Calculated properties

r²SCAN gives an O atom (bonded to 2 In, 1 Ga and 1 Zn; 3.69 Å from the defect) at an O vacancy holding one H (charge +1; as H on metal; the missing O was bonded to 1 In and 2 Ga; nearest metals Ga at 1.9 Å, Ga at 2.1 Å, In at 2.3 Å, Zn at 2.8 Å and Zn at 3.1 Å) in amorphous InGaZnO4 (remark: not checked against measurements; a learned potential made the glass; includes a lasting rearrangement of the glass; without the cell's charged background, about 0.2 eV higher per unit of positive charge; with the core hole its sign may differ) an initial-state O 1s binding-energy shift (relative to its element's mean in the defect-free film) of 0.03 eV and an initial-state O 1s binding-energy shift (relative to the same atom without the defect) of 0.02 eV.

r²SCAN predicts that an O atom (bonded to 3 In and 1 Zn; 2.83 Å from the defect) at interstitial H (charge +1; as a hydroxyl; nearest metals Zn at 2.3 Å, Zn at 2.6 Å, In at 2.6 Å, In at 2.6 Å and Ga at 2.8 Å) in amorphous In-Ga-Zn oxide (In:Ga:Zn = 5:1:3) (remark: not checked against measurements; a learned potential made the glass; without the cell's charged background, about 0.2 eV higher per unit of positive charge; with the core hole its sign may differ) has an initial-state O 1s binding-energy shift (relative to its element's mean in the defect-free film) of 0.08 eV and an initial-state O 1s binding-energy shift (relative to the same atom without the defect) of -0.02 eV.

r²SCAN predicts that an O atom (bonded to 2 In and 2 Ga; 3.77 Å from the defect) at interstitial H (charge +1; as a hydroxyl; nearest metals Ga at 2.4 Å, In at 2.7 Å, Ga at 2.8 Å, In at 2.9 Å and In at 3.1 Å) in amorphous In-Ga mixed oxide with a molar In-to-Ga ratio of 1:1 (remark: not checked against measurements; a learned potential made the glass; includes a lasting rearrangement of the glass; without the cell's charged background, about 0.2 eV higher per unit of positive charge; with the core hole its sign may differ) has an initial-state O 1s binding-energy shift (relative to its element's mean in the defect-free film) of 0.19 eV and an initial-state O 1s binding-energy shift (relative to the same atom without the defect) of 0.26 eV.

r²SCAN predicts that an O atom (bonded to 1 In and 2 Ga; 3.47 Å from the defect) at an O vacancy holding two H (charge 0; as two H on metals; the missing O was bonded to 1 In and 2 Ga; nearest metals Ga at 2.1 Å, Ga at 2.4 Å, In at 2.5 Å, Ga at 2.9 Å and Ga at 3.3 Å) in amorphous In-Ga-Zn-O (In:Ga:Zn = 1:4:1) (remark: not checked against measurements; a learned potential made the glass; with the core hole its sign may differ) has an initial-state O 1s binding-energy shift (relative to its element's mean in the defect-free film) of 0.14 eV and an initial-state O 1s binding-energy shift (relative to the same atom without the defect) of 0.00 eV.